Computed values

With r²SCAN, we obtain for cubic Cu1 La1 Y1 Zn1 (F-43m) a real dielectric function ε<sub>1</sub>(633 nm) of -3.2 and an ε<sub>2</sub> at 633 nm of 12. Calculations on rhombohedral Ir8 Sc1 Y3 (R3m) with r²SCAN yield a real dielectric function ε<sub>1</sub>(633 nm) of -5.8 and an ε<sub>2</sub> at 633 nm of 48. With r²SCAN, we obtain for orthorhombic Ir1 Nb3 Ru2 (Cmmm) a real dielectric function ε<sub>1</sub>(633 nm) of 9.4 and an ε<sub>2</sub> at 633 nm of 39. With r²SCAN, we obtain for Hf2ZrPd (P4/mmm) a real dielectric function ε<sub>1</sub>(633 nm) of -12 and an ε<sub>2</sub> at 633 nm of 26. Calculations on hexagonal Au1 Eu1 Sb1 (P6<sub>3</sub>/mmc) with r2SCAN+rVV10 yield a real dielectric function ε<sub>1</sub>(633 nm) of 17 and an ε<sub>2</sub> at 633 nm of 22. Calculations on orthorhombic La3 Ru1 (Pnma) with r²SCAN yield a real dielectric function ε<sub>1</sub>(633 nm) of -3.9 and an ε<sub>2</sub> at 633 nm of 22. With r²SCAN, we obtain for orthorhombic Al1 Hf2 Zn1 (Amm2) a real dielectric function ε<sub>1</sub>(633 nm) of 1.2 and an ε<sub>2</sub> at 633 nm of 14. Calculations on orthorhombic Mo6 Ti1 V5 (Immm) with r²SCAN yield a real dielectric function ε<sub>1</sub>(633 nm) of -0.64 and an ε<sub>2</sub> at 633 nm of 28. With r²SCAN, we obtain for Y2Ni5Zn12 (R-3m) a real dielectric function ε<sub>1</sub>(633 nm) of -8.4 and an ε<sub>2</sub> at 633 nm of 15. Calculations on hexagonal Mn3 Pt1 (P6<sub>3</sub>/mmc) with r²SCAN yield a real dielectric function ε<sub>1</sub>(633 nm) of 4.2 and an ε<sub>2</sub> at 633 nm of 23. Calculations on hexagonal As3 Sc10 Si3 (P-62m) with r²SCAN yield a real dielectric function ε<sub>1</sub>(633 nm) of 4.7 and an ε<sub>2</sub> at 633 nm of 15. Calculations on cubic Ag1 Pt7 (Fm-3m) with r²SCAN yield a real dielectric function ε<sub>1</sub>(633 nm) of -22 and an ε<sub>2</sub> at 633 nm of 19.